Simulation summary

amorphous SiO₂ with a surface OH density of 4.1 nm⁻², band of the O-H stretch of hydrogen-bonded OH bonded to Si (one mode per cell) at the reacting site before the step O-H* + (O)2HfCl2* → (O)3HfCl* + HCl (earlier: HfCl4 binds at O-H and loses Cl as HCl, then the grafted group loses Cl as HCl to another O-H), 1.5 nm² surface cell
functional: r2SCAN+rVV10
remark: not checked against measurements; one small patch, and a learned potential made the glass
IR band intensity per simulation cell (electric field along the surface normal): 160 km/mol

otherwise H-covered Si(001)-2×1, band of the rock of SiH3 bonded to Ge (2 modes per cell) at the reacting site after the step SiH3CH3(g) → SiH3* + CH3* (at the two atoms of one dimer (bare Ge and bare Ge)), 2.4 nm² cell
functional: rev-vdW-DF2
remark: not checked against measurements; the product may have lower forms
IR band intensity per simulation cell (electric field along the surface normal): 0.8 km/mol